First-principles data

normal O site near the interface of an amorphous HfO2 film on amorphous InGaZn4O7, 2.9 Å into the amorphous InGaZn4O7 from interface 2, total charge +1, reaction: O-H → H on another O, sought towards the channel's middle by HSE06 (remark: one path at one site in one model; the reactants have a lower arrangement; not checked against measurements) → forward reaction barrier 0.37 eV, energy difference between final and initial states, E_f − Ei 0.21 eV
an adatom of W on the S face on free-standing monolayer WSSe (Janus 2H) by dielectric-dependent range-separated hybrid r2SCAN (remark: the same atoms are lower as another defect; such values missed their lab check) → trap level Et − Ev (2+/+) -0.15 eV, trap depth Ec − Et (2+/+) 2.92 eV, vacuum-referenced (+2/+1) charge transition level -6.27 eV, trap level Et − Ev (+/0) 0.91 eV, trap depth Ec − Et (+/0) 1.86 eV, vacuum-referenced (+1/0) charge transition level -5.21 eV
reaction Rh(cod)(Cp)* → Rh(Cp)* + cod* on Rh(111) precovered with 5.7 NH per nm², 1.57 nm² cell, cod: 1,5-cyclooctadiene by r2SCAN+rVV10//rev-vdW-DF2 (remark: the same calculation in rev-vdW-DF2 missed its lab check on clean surfaces' barriers; DFT didn't follow the whole path; the slab's lower magnetic state isn't used) → reaction barrier measured from the adsorbed reactant 2.43 eV, transition-state energy referenced to the vapor-phase reactant 1.15 eV
non-polar orthorhombic (Pbcn) HfO2 with Si on 6.25% of the cation sites, clamped to the polar phase's (111) plane at +2% biaxial strain, in its own lowest orientation, one quasi-random Hf30Si2O64 cell by PBEsol (remark: not checked against measurements; the polar phase is strongly distorted) → film energy relative to the polar orthorhombic phase (Pca2_1) film 15.0 meV per formula unit